| Formula | Space group | System | Method | Remark | Result |
|---|---|---|---|---|---|
| TeP2O6F2 | P-3 | +1% biaxial strain in the (0001) plane | r²SCAN+D3(BJ) | - | strain energy per atom 0.422 meV/atom; mean in-plane normal stress in the tension-positive convention 0.473 GPa |
| Ge8 Pb1 Si3 | P3m1 | sheared by +2.25% between the [1-100] and [11-20] axes | HISS | doubtful: the k-mesh, or the interpolation on it, may be too coarse | strain energy per atom 3.057 meV/atom; shear stress σs 1.738 GPa |
| LiAlI4 | I-4 | -1.5% biaxial strain in the (100) plane, other dimensions held | r²SCAN+D3(BJ)-ATM | - | strain energy per atom 1.334 meV/atom; mean in-plane normal stress in the tension-positive convention -0.381 GPa |
| Co2 Ni1 P6 Si3 | C2 | (010) biaxial strain, ε = +1.2% | HSE06 hybrid DFT | - | strain energy per atom 2.225 meV/atom; mean in-plane normal stress in the tension-positive convention 1.867 GPa |
| Cd1 Hg1 Se4 Zn2 | P3m1 | sheared by +4.5% between the [11-20] and [1-100] axes | PET-OMAD-S (machine-learned potential) | - | strain energy per atom 2.780 meV/atom; shear stress σs 0.767 GPa |
| gahnite (zinc aluminate) | - | (110) biaxial strain, ε = -3% | MS-PBEl | - | strain energy per atom 23.19 meV/atom; mean in-plane normal stress in the tension-positive convention -12.62 GPa |
| Ca2AuBi | Fm-3m | -2.25% biaxial strain in the (001) plane, other dimensions held | revTPSS | - | strain energy per atom 10.64 meV/atom; mean in-plane normal stress in the tension-positive convention -2.846 GPa |
| Cu1 H6 Ir1 K2 | P-3m1 | biaxially strained by +1% in the (0001) plane, cell otherwise fixed | r2SCAN meta-GGA | - | strain energy per atom 0.481 meV/atom; mean in-plane normal stress in the tension-positive convention 0.543 GPa |
| α-Sn | Fd-3m | +1.6% uniaxial strain along [001], other dimensions held | GFN1-xTB (tight binding) | - | strain energy per atom 2.110 meV/atom; axial stress under uniaxial loading (tensile positive) 1.189 GPa |
| chalcopyrite zinc germanium nitride | - | (001) biaxial strain, ε = -0.5% | r2SCAN meta-GGA | - | strain energy per atom 0.477 meV/atom; mean in-plane normal stress in the tension-positive convention -1.226 GPa |
| antifluorite lithium oxide | - | uniaxial strain ∥ [110]: +1.6% | r2SCAN meta-GGA | - | strain energy per atom 0.127 meV/atom; axial stress under uniaxial loading (tensile positive) 2.716 GPa |
| BeTe | F-43m | +3.38% shear strain between [110] and [001] | SCAN | - | strain energy per atom 4.227 meV/atom; shear stress σs 1.780 GPa |
| indium disilicate (In2Si2O7) | C2/m | uniaxial strain ∥ [001]: +2% | PET-MAD-S 1.6 (machine-learned potential) | - | strain energy per atom 2.183 meV/atom; axial stress under uniaxial loading (tensile positive) 2.965 GPa |
| C5 Si4 Ti1 | I-4 | biaxially strained by +3.6% in the (001) plane, cell otherwise fixed | GFN1-xTB (tight binding) | - | strain energy per atom 35.01 meV/atom; mean in-plane normal stress in the tension-positive convention 12.79 GPa |
| Rb2HfCl2I4 | C2/m | +0.5% uniaxial strain along [100] | r2SCAN meta-GGA | - | strain energy per atom 0.064 meV/atom; axial stress under uniaxial loading (tensile positive) 0.105 GPa |
| As1 Ga2 Sb1 | P3m1 | uniaxial ε_[11-20] = +2.4%, ε⊥ = 0 | r²SCAN+D3(BJ) | - | strain energy per atom 4.908 meV/atom; axial stress under uniaxial loading (tensile positive) 2.564 GPa |
| S1 Se1 Te2 Zn4 | Cm | uniaxial ε_[010] = +3%, ε⊥ = 0 | Stillinger-Weber (force field) | - | strain energy per atom 9.413 meV/atom; axial stress under uniaxial loading (tensile positive) 3.760 GPa |
| Au2 Ba1 Se1 Si1 Te3 | P1 | uniaxial strain ∥ [100]: -0.8% | DFT (PBEsol) | - | strain energy per atom 0.154 meV/atom; axial stress under uniaxial loading (tensile positive) -0.189 GPa |
| S2 Se4 Sn2 Ti1 | P-3m1 | (0001) biaxial strain, ε = +1.5% | MACE-MPA-0+D3(BJ) (machine-learned potential) | - | strain energy per atom 4.255 meV/atom; mean in-plane normal stress in the tension-positive convention 1.914 GPa |
| t-hafnium oxide | - | (110) biaxial strain, ε = -1.5% | DFT (PBEsol) | - | strain energy per atom 7.782 meV/atom; mean in-plane normal stress in the tension-positive convention -7.478 GPa |
| zirconium monogermanide (ZrGe) | Cmcm | (001) biaxial strain, ε = -3% | PET-OMAD-S (machine-learned potential) | - | strain energy per atom 23.86 meV/atom; mean in-plane normal stress in the tension-positive convention -7.146 GPa |
| monoclinic Cu2SiS3 | Cc | +3.6% uniaxial strain along [001], other dimensions held | DFT (PBEsol) | - | strain energy per atom 9.923 meV/atom; axial stress under uniaxial loading (tensile positive) 5.040 GPa |
| niobium nitride (NbN) | I4_1md | (001) biaxial strain, ε = +1.2% | DFT (PBEsol) | - | strain energy per atom 7.410 meV/atom; mean in-plane normal stress in the tension-positive convention 9.327 GPa |
| Ca1 N2 Zr1 | R-3m | (0001) biaxial strain, ε = +1% | DFT (PBEsol) | - | strain energy per atom 3.382 meV/atom; mean in-plane normal stress in the tension-positive convention 4.173 GPa |